Calculated properties

hydroxylated monoclinic HfO2(-111), with 2.3 terminal OH, 2.3 bridging OH and 2.3 H2O per nm², surface Hf atom (bonded to 7 O, and to F of the adsorbate; 2.4 Å below the adsorbate-free surface's top heavy atom) beside reacted F2 (split into 2 × F (on Hf)), coverage 0.76 per nm²
functional: HSE06 ΔSCF on r²SCAN+rVV10 geometries
remark: its lab check passed, but had no case like this; its calibration, in a metal, may not carry over; other products may be lower; less sure for a transition metal in a compound
Hf 4f7/2 binding energy (referenced to the vacuum level of the adsorbate-free surface, calibrated to one measured line): 21.14 eV